HSE06 hybrid DFT gives tetragonal Pd2Ge (No. 139) a density of electronic states g(E) within roughly 0.4 eV on either side of the Fermi level of 0.260 states/eV per atom.
HSE06 hybrid DFT predicts that tetragonal Mg2ZrRh (No. 99) has a density of electronic states g(E) within roughly 0.4 eV on either side of the Fermi level of 0.472 states/eV per atom.
HSE06 hybrid DFT gives a neutral Au vacancy (next to 5 In and 3 Sb) in Au4In3Sn3Sb2 (Cm) (36-atom cell) a density of electronic states g(E) within roughly 0.4 eV on either side of the Fermi level of 0.350 states/eV per atom.
BEEF-vdW predicts that a neutral Rh_Mg center in tetragonal MgRh2PdB (No. 123) (30 atoms per supercell) has a density of electronic states g(E) within roughly 0.4 eV on either side of the Fermi level of 0.786 states/eV per atom.
optPBE-vdW predicts that L12 NbRh3 (remark: doubtful: the average over energy may be far from the value at the Fermi level itself, and can even change the other way) has a density of electronic states g(E) within roughly 0.4 eV on either side of the Fermi level of 0.637 states/eV per atom.
DFT (PBEsol) gives a neutral Pd_Au center (8-fold site) in hexagonal SrPdAu4 (No. 187) (36 atoms per supercell) (remark: doubtful) a density of electronic states g(E) within roughly 0.4 eV on either side of the Fermi level of 0.247 states/eV per atom.
AM05 predicts that a neutral Si vacancy (9-fold site) in YRh6Si4 (P-6m2) (33-atom cell) has a density of electronic states g(E) within roughly 0.4 eV on either side of the Fermi level of 0.494 states/eV per atom.
r2SCAN meta-GGA predicts that a Hf_Y center (next to 6 S) in trigonal Y3SeS2 (No. 164) (sublattice concentration 1/12) has a density of electronic states g(E) within roughly 0.4 eV on either side of the Fermi level of 0.478 states/eV per atom.